formula	case	functional	result
antipolar Pbca phase of Hf0.5Zr0.5O2 with La substituted on 12.5% of the cation sites and 3.12% of the O sites vacant for charge compensation	coherent with the (111) plane of the polar phase at 0% biaxial strain, in its own most stable orientation, one SQS supercell (Hf14Zr14La4O62)	r²SCAN+rVV10	effective coordination number of O 3.2; mean bond length of O 2.148 Å
La,H-codoped monoclinic Hf0.5Zr0.5O2 (P21/c) with La on 6.25% of cation sites and H on 3.12% of anion sites	0 GPa, Hf15Zr15La2O62H2 quasirandom supercell, single configuration	r²SCAN+rVV10	effective coordination number of O 3.4; mean bond length of O 2.142 Å; effective coordination number of H 2.8; mean bond length of H 2.072 Å
HfO2:Ca,W (3.12 and 3.12 cat%, respectively) in the monoclinic P21/c phase	0 GPa, Hf30CaWO64 quasirandom supercell, single configuration	r²SCAN+rVV10	effective coordination number of O 3.4; mean bond length of O 2.121 Å
Si-doped m-Hf0.75Zr0.25O2 (P21/c), 6.25 cat% Si	0 GPa, Hf23Zr7Si2O64 quasirandom supercell, single configuration	r²SCAN+rVV10	effective coordination number of O 3.1; mean bond length of O 2.073 Å